formula  space group  system  functional  result
PbSn2Te3  Cmc21  temperature: 600, bands: hse06, carriers: holes, doping: 19  AMSET without the carriers' screening of phonons (r2SCAN's bands fitted to HSE06's, with spin-orbit coupling)  POP share of the total hole scattering rate at 600 K (pure crystal) 83 %; inverse hole lifetime due to polar phonons in the impurity-free crystal at 600 K 82.8 per ps; electrical conductivity σ computed with AMSET for 10¹⁹ cm⁻³ hole doping at 600 K 120 S/cm; Seebeck coefficient calculated with AMSET at 600 K and a hole concentration of 10¹⁹ cm⁻³ 315 uV/K
Zn₂WO₄  C2/c  -  AMSET without the carriers' screening of phonons (r2SCAN's bands fitted to HSE06's, with spin-orbit coupling)  POP share of the total hole scattering rate at 600 K (pure crystal) 98 %; thermoelectric power factor (PF) anisotropy ratio, best/worst axis, with hole doping optimized for the best axis (AMSET, T = 600 K) 2.8; p-type PF_max (AMSET, best axis, 600 K) 6.7 μW/(cm K²); electrical conductivity σ computed with AMSET for 10¹⁹ cm⁻³ hole doping at 600 K 14 S/cm; hole drift mobility μ computed using AMSET at a carrier density of 10¹⁹ cm⁻³ and 600 K 9 cm²/Vs
Ru2HfSi  Fm-3m  temperature: 600, bands: hse06, carriers: holes, doping: 19  AMSET without the carriers' screening of phonons (r2SCAN's bands fitted to HSE06's, with spin-orbit coupling)  POP share of the total hole scattering rate at 600 K (pure crystal) 87 %; inverse hole lifetime due to polar phonons in the impurity-free crystal at 600 K 31.0 per ps; Seebeck coefficient calculated with AMSET at 600 K and a hole concentration of 10¹⁹ cm⁻³ 249 uV/K
Ag2Al2Te3S  C2  -  AMSET without the carriers' screening of phonons (r2SCAN's bands fitted to HSE06's, with spin-orbit coupling)  POP share of the total hole scattering rate at 600 K (pure crystal) 93 %; thermoelectric power factor (PF) anisotropy ratio, best/worst axis, with hole doping optimized for the best axis (AMSET, T = 600 K) 4.0; p-type PF_max (AMSET, best axis, 600 K) 10.5 μW/(cm K²); electrical conductivity σ computed with AMSET for 10¹⁹ cm⁻³ hole doping at 600 K 21 S/cm; hole drift mobility μ computed using AMSET at a carrier density of 10¹⁹ cm⁻³ and 600 K 13 cm²/Vs
Bi₂MgTe₄  R3̄m  -  AMSET without the carriers' screening of phonons (r2SCAN's bands fitted to HSE06's, with spin-orbit coupling)  POP share of the total hole scattering rate at 600 K (pure crystal) 92 %; thermoelectric power factor (PF) anisotropy ratio, best/worst axis, with hole doping optimized for the best axis (AMSET, T = 600 K) 4.2; p-type PF_max (AMSET, best axis, 600 K) 12.8 μW/(cm K²); electrical conductivity σ computed with AMSET for 10¹⁹ cm⁻³ hole doping at 600 K 46 S/cm; hole drift mobility μ computed using AMSET at a carrier density of 10¹⁹ cm⁻³ and 600 K 26 cm²/Vs
Bi₂GeTe₄  R3̄m  temperature: 600, bands: hse06, carriers: holes, doping: 19  AMSET without the carriers' screening of phonons (r2SCAN's bands fitted to HSE06's, with spin-orbit coupling)  POP share of the total hole scattering rate at 600 K (pure crystal) 85 %; inverse hole lifetime due to polar phonons in the impurity-free crystal at 600 K 109.2 per ps; electrical conductivity σ computed with AMSET for 10¹⁹ cm⁻³ hole doping at 600 K 112 S/cm; Seebeck coefficient calculated with AMSET at 600 K and a hole concentration of 10¹⁹ cm⁻³ 219 uV/K
aluminum monotelluride  P6₃/mmc  temperature: 600, bands: hse06, carriers: holes, doping: 19  AMSET without the carriers' screening of phonons (r2SCAN's bands fitted to HSE06's, with spin-orbit coupling)  POP share of the total hole scattering rate at 600 K (pure crystal) 77 %; inverse hole lifetime due to polar phonons in the impurity-free crystal at 600 K 58.5 per ps; Seebeck coefficient calculated with AMSET at 600 K and a hole concentration of 10¹⁹ cm⁻³ 292 uV/K